When the (101) surface of WRh2 (space group I41/amd) (7.6 Å slab) is calculated with r²SCAN, the average nearest-neighbour interatomic distance is 2.529 Å, the slab thickness d between the centres of the outermost atoms is 6.558 Å and the shortest interatomic distance is 2.403 Å. We ran r²SCAN on the (100) surface of Cu2O (space group P43212) (3.7 Å slab) and found that its average nearest-neighbour interatomic distance is 1.848 Å and its shortest interatomic distance is 1.809 Å. We ran r²SCAN on the (10-10) surface of Rh2Al3 (space group P-3m1) (10.8 Å slab) and found that its average nearest-neighbour interatomic distance is 2.466 Å, its slab thickness d between the centres of the outermost atoms is 9.502 Å and its shortest interatomic distance is 2.430 Å. We ran GGA-PBEsol on a (110) film of Mn2CoZn (thickness of about 8 Å, with substitution of the outermost Zn by Mg) and found that its average nearest-neighbour interatomic distance is 2.434 Å, its geometric thickness (center to center of the outermost atoms) is 8.337 Å and its distance from a substituent to the closest unsubstituted atom of the slab is 2.657 Å. When the (100) surface of MgTiO3 (space group P-1) (20.1 Å slab) is calculated with HSE, the average nearest-neighbour interatomic distance is 1.838 Å, the slab thickness d between the centres of the outermost atoms is 18.64 Å and the shortest interatomic distance is 1.738 Å. When the (101) surface of La2NiGa10 (space group I4/mmm) (4.2 Å slab) is calculated with r²SCAN, the average nearest-neighbour interatomic distance is 2.574 Å, the slab thickness d between the centres of the outermost atoms is 3.402 Å and the shortest interatomic distance is 2.326 Å. When the (11-20) surface of Cd2Hg2SSe3 (space group P3m1) (8.6 Å film) is calculated with r²SCAN, the average nearest-neighbour interatomic distance is 2.567 Å, the slab thickness d between the centres of the outermost atoms is 6.973 Å and the shortest interatomic distance is 2.471 Å. We ran r²SCAN on the (110) surface of Mn3Co (space group Fm-3m) (4.0 Å film) and found that its average nearest-neighbour interatomic distance is 2.521 Å, its slab thickness d between the centres of the outermost atoms is 2.909 Å and its shortest interatomic distance is 2.495 Å. We ran GGA-PBEsol on the (001) surface of RuPS (space group P21/c) (5.4 Å slab) and found that its average nearest-neighbour interatomic distance is 2.198 Å, its slab thickness d between the centres of the outermost atoms is 3.544 Å and its shortest interatomic distance is 2.180 Å. We ran HSE on the (110) surface of LiGaO2 (space group I-42d) (9.5 Å slab) and found that its average nearest-neighbour interatomic distance is 1.830 Å, its slab thickness d between the centres of the outermost atoms is 8.011 Å and its shortest interatomic distance is 1.722 Å. We ran r²SCAN+D3(BJ) on a sheet of Ca2HgBr6 (space group C2/m) (2 layers) and found that its average nearest-neighbour interatomic distance is 2.863 Å, its geometric thickness (center to center of the outermost atoms) is 9.579 Å and its mean spacing of neighbouring layers is 6.336 Å. We ran r²SCAN on the (11-20) surface of KBaSb (space group P63/mmc) (8.9 Å slab) and found that its average nearest-neighbour interatomic distance is 3.514 Å, its slab thickness d between the centres of the outermost atoms is 6.384 Å and its shortest interatomic distance is 3.363 Å. We ran r²SCAN on the (0001) surface of C40 NbSi2 (space group P6222) (13.1 Å film) and found that its average nearest-neighbour interatomic distance is 2.569 Å, its slab thickness d between the centres of the outermost atoms is 11.02 Å and its shortest interatomic distance is 2.545 Å. When the (0001) surface of Sc4Pd2Al (space group R-3m) (22.0 Å film) is calculated with r²SCAN, the average nearest-neighbour interatomic distance is 2.788 Å, the slab thickness d between the centres of the outermost atoms is 20.53 Å and the shortest interatomic distance is 2.752 Å. When the (11-20) surface of GaAl3As3Sb (space group P3m1) (4.1 Å slab) is calculated with HSE, the average nearest-neighbour interatomic distance is 2.425 Å, the slab thickness d between the centres of the outermost atoms is 2.949 Å and the shortest interatomic distance is 2.393 Å. We ran r²SCAN on the (100) surface of Sr2TaO4 (space group I4/mmm) (6.0 Å slab) and found that its average nearest-neighbour interatomic distance is 2.120 Å, its slab thickness d between the centres of the outermost atoms is 3.985 Å and its shortest interatomic distance is 1.967 Å.